Simulation summary

Within r2SCAN, O1 Zn1 [P6_3mc, no. 186] (wurtzite structure, in shear on (0001) along [2-1-10], other stresses relaxed) is found to have a shear force per unit deformed area at 21% shear strain of 6.54 GPa, a shear force per unit deformed area at 24.5% shear strain of 6.96 GPa, a shear force per unit deformed area at 26.7% shear strain of 7.05 GPa, a shear force per unit deformed area at 28% shear strain of 7.03 GPa, a shear force per unit deformed area at 29.8% shear strain of 6.87 GPa and a shear force per unit deformed area at 31.5% shear strain of 6.55 GPa.

Ordered C-for-Si substitution (1 per 32 Si sites) in Si [Fd-3m, no. 227] (neutral Si31C cell of symmetry I-43m, in shear on (111) along [11-2], other stresses relaxed) was studied in r2SCAN, where its shear force per unit deformed area at 42% shear strain equals 8.68 GPa.

Within PBEsol, an ordered alloy with C on 1 of 8 Al sites in AlN [P63mc] (wurtzite structure, neutral Al7CN8 cell of symmetry P3m1, in shear on (10-10) along [-12-10], other stresses relaxed) is found to have a shear force per unit deformed area at 19.8% shear strain of 16.2 GPa, a shear force per unit deformed area at 21% shear strain of 16.0 GPa, a shear force per unit deformed area at 21.9% shear strain of 15.7 GPa, a shear force per unit deformed area at 22.8% shear strain of 15.1 GPa and a shear force per unit deformed area at 24.5% shear strain of 11.3 GPa.

Within PBEsol, ordered C-for-Ga substitution (1 per 8 Ga sites) in As1 Ga1 [F-43m, no. 216] (neutral Ga7CAs8 cell of symmetry F-43m, in shear on (111) along [11-2], other stresses relaxed) is found to have a shear force per unit deformed area at 21% shear strain of 3.86 GPa, a shear force per unit deformed area at 24.5% shear strain of 3.87 GPa and a shear force per unit deformed area at 28% shear strain of 3.76 GPa.

B2 Zr1 [P6/mmm, no. 191] (AlB2-type structure, in shear on (10-11) along [-12-10], other stresses relaxed) was studied in PBEsol, where its shear force per unit deformed area at 1.4% shear strain equals 3.70 GPa, its shear force per unit deformed area at 3.5% shear strain equals 9.22 GPa, its shear force per unit deformed area at 7% shear strain equals 18.1 GPa, its shear force per unit deformed area at 10.5% shear strain equals 26.3 GPa, its shear force per unit deformed area at 14% shear strain equals 33.4 GPa and its shear force per unit deformed area at 17.5% shear strain equals 39.3 GPa.

O3 Sr1 Ti1 [Pm-3m, no. 221] (cubic perovskite structure, in shear on (110) along [1-10], other stresses relaxed) was studied in r2SCAN (remark: in r2SCAN the structure is unstable, or nearly so, even before it's strained), where its shear force per unit deformed area at 1.4% shear strain equals 1.70 GPa, its shear force per unit deformed area at 3.5% shear strain equals 4.23 GPa, its shear force per unit deformed area at 7% shear strain equals 8.31 GPa, its shear force per unit deformed area at 10.5% shear strain equals 12.1 GPa, its shear force per unit deformed area at 14% shear strain equals 15.4 GPa and its shear force per unit deformed area at 17.5% shear strain equals 18.2 GPa.

C1 Si1 [P6_3mc, no. 186] (4H polytype, in shear on (10-10) along [0001], other stresses relaxed) was studied in RPBE, where its shear force per unit deformed area at 21% shear strain equals 28.9 GPa, its shear force per unit deformed area at 24.5% shear strain equals 31.7 GPa, its shear force per unit deformed area at 28% shear strain equals 33.4 GPa and its shear force per unit deformed area at 29.8% shear strain equals 33.5 GPa.

An ordered alloy with Ga on 1 of 8 In sites in InP [F-43m] (neutral In7GaP8 cell of symmetry F-43m, in shear on (111) along [11-2], other stresses relaxed) was studied in RPBE, where its shear force per unit deformed area at 21% shear strain equals 3.69 GPa, its shear force per unit deformed area at 24.5% shear strain equals 3.99 GPa, its shear force per unit deformed area at 28% shear strain equals 4.24 GPa, its shear force per unit deformed area at 31.5% shear strain equals 4.43 GPa, its shear force per unit deformed area at 35% shear strain equals 4.55 GPa and its shear force per unit deformed area at 38.5% shear strain equals 4.55 GPa.

Within RPBE, Mo [Im-3m, no. 229] (in shear on (001) along [100], other stresses relaxed) is found to have a shear force per unit deformed area at 21% shear strain of 18.8 GPa, a shear force per unit deformed area at 22.8% shear strain of 19.6 GPa, a shear force per unit deformed area at 24.5% shear strain of 20.0 GPa, a shear force per unit deformed area at 26.2% shear strain of 19.4 GPa and a shear force per unit deformed area at 28% shear strain of 18.1 GPa.

Within PBEsol, Ge [Fd-3m] (under a constant hydrostatic tension of 2 GPa, in shear on (111) along [11-2], other stresses relaxed, stress and strain counted from the hydrostatic state) is found to have a shear force per unit deformed area at 1.4% shear strain of 0.54 GPa, a shear force per unit deformed area at 3.5% shear strain of 1.30 GPa, a shear force per unit deformed area at 7% shear strain of 2.46 GPa, a shear force per unit deformed area at 10.5% shear strain of 3.43 GPa, a shear force per unit deformed area at 14% shear strain of 4.07 GPa and a shear force per unit deformed area at 17.5% shear strain of 4.49 GPa.